compound & space group & case & experiment & method & remark & specific surface energy [J/m2] \\
\hline
Y2Sc3N5 & Immm & (010) surface, 4.7 Å film & - & PBE & doubtful: it includes the strain energy of another functional's geometry & 0.93 \\
C54-TiSi$_{2}$ & - & (010) surface, 10.3 Å film & - & PBEsol & doubtful: it includes the strain energy of another functional's geometry & 2.17 \\
bcc Ta & - & (110) surface, 13.9 Å film & Ta (Im-3m): mean surface energy 2.5 J/m² (solid-vapor, at the melting point) & r²SCAN+rVV10 & doubtful: it includes the strain energy of another functional's geometry & 2.81 \\
cubic AlP & - & (110) surface, 9.7 Å film & - & PBEsol & - & 1.00 \\